First-principles data

According to transition-state theory on HSE06-D3(BJ)//r²SCAN+rVV10 with a CCSD(T) cluster correction, the etch step (*O)2SiCl2 + HF(g) → (*O)SiCl2F + *OH (HF breaking the Si-O back bond; once the site has reacted with 1 HCl) on α-cristobalite SiO2(101) slab terminated with Cl at an areal density of 4.9 nm⁻² (1.63 nm² surface cell) (remark: r2SCAN+rVV10 missed its lab check on barriers) has a base-10 logarithm of the reaction rate in s⁻¹ per unoccupied site, starting from the gaseous reactant at 1 Torr and 25 °C of -20.5, a base-10 logarithm of the reaction rate in s⁻¹ per unoccupied site, starting from the gaseous reactant at 1 Torr and 250 °C of -10.8, a base-10 logarithm of the reaction rate in s⁻¹ per unoccupied site, starting from the gaseous reactant at 1 Torr and 600 °C of -5.6 and a log base 10 of the per-second reaction rate constant of the adsorbed species at 25 °C of -13.2.